baddeleyite (ZrO2), complex formed by a F-on-O substitution and an Y-on-Zr substitution, charge -1, spin 1/2, on the O site with 3 Zr at a mean 2.09 Å, about C1 symmetry, nucleus: Zr with 7 O at 2.05 to 2.30 Å, 3.31 Å from the atom with the most spin
functional: PBEsol on HSE06 geometries
net spin on the atom (in its Voronoi cell): 0.069 electrons

4H-SiC (P63mc), Be on Si's site next to Sc on Si's site, 4H polytype, charge 0, spin 1/2, on the quasi-cubic site of Si and the quasi-cubic site of Si, about C1 symmetry, nucleus: Si with 4 C at 1.85 to 1.90 Å, 4.01 Å from the atom with the most spin, mean of 2 alike
functional: r2SCAN on HSE06 geometries
net spin on the atom (in its Voronoi cell): 0.007 electrons

monoclinic HfO2 (P2_1/c), complex formed by a Lu-on-Hf substitution and a Si-on-Hf substitution, charge 0, spin 1/2, about C1 symmetry, nucleus: Hf with 7 O at 2.02 to 2.32 Å, 2.11 Å from the atom with the most spin
functional: HSE
remark: a lower, rearranged state exists
net spin on the atom (in its Voronoi cell): -0.002 electrons
net d spin on the atom (in its PAW sphere): -0.002 electrons

diamond cubic Si, complex formed by substitutional Bi and a Si self-interstitial, charge 0, spin 1/2, about Cs symmetry, nucleus: Si with 4 Si at 2.32 to 2.37 Å, 5.11 Å from the atom with the most spin, mean of 2 alike
functional: HSE
net spin on the atom (in its Voronoi cell): 0.027 electrons
net s spin on the atom (in its PAW sphere): 0.005 electrons
net p spin on the atom (in its PAW sphere): 0.009 electrons